[HSE06 on r²SCAN geometries] amorphous In-Zn oxide (In:Zn = 5:1), In atom (bonded to 6 O at 2.12 to 2.34 Å) (the highest in coupling of 3 such), defect-free, quenched sample 4 (remark: such values missed their lab check, which had only other elements; a learned potential made the glass): C_Q (e²qQ/h) of ¹¹⁵In = 228 MHz
[r²SCAN] In-Zn-O in the amorphous phase (In:Zn at. ratio 2:1), In atom (bonded to 6 O at 2.06 to 2.33 Å) (the higher in coupling of 2 such), no defects, quench #6 (remark: such values missed their lab check, which had only other elements; a learned potential made the glass; the sign means little, as η is near 1): C_Q (e²qQ/h) of ¹¹⁵In = -169 MHz, asymmetry parameter of the nuclear quadrupole interaction = 0.96